Task: estimate the r²SCAN+rVV10 result for antipolar orthorhombic (Pbca) ZrO2 with Y on 6.25% of the cation sites and Mo on 3.12% of the cation sites (stress-free, one quasi-random Zr29Y2MoO64 cell).
Answer: ECN of O 3.4 and average bond length of O 2.141 Å

Q: What does r²SCAN+rVV10 give for polar Pca2₁ Hf0.25Zr0.75O2 containing La on 12.5% of cation sites together with compensating O-site vacancies on 3.12% of O sites (unstressed, disorder represented by a single Zr21Hf7La4O62 quasirandom cell) (remark: the polar phase is strongly distorted)?
A: The ECN of O is 3.3 and the average bond length of O is 2.157 Å.

Q: What does r²SCAN+rVV10 give for Hf0.5Zr0.5O2 in the tetragonal P42/nmc structure with K replacing 6.25% of the cations, charge-balanced by vacancies on 4.69% of the O sites (unstressed, disorder represented by a single Hf15Zr15K2O61 quasirandom cell) (remark: the tetragonal cell is distorted, and is tetragonal only on average)?
A: The ECN of O is 3.4 and the average bond length of O is 2.143 Å.

Q: What does r²SCAN+rVV10 give for tetragonal (P42/nmc) Hf0.5Zr0.5O2 with Ho on 18.8% of the cation sites and compensating vacancies on 4.69% of the O sites (stress-free, one quasi-random Hf13Zr13Ho6O61 cell) (remark: the tetragonal cell is distorted, and is tetragonal only on average; nearer to cubic than to tetragonal)?
A: The ECN of O is 3.5 and the average bond length of O is 2.169 Å.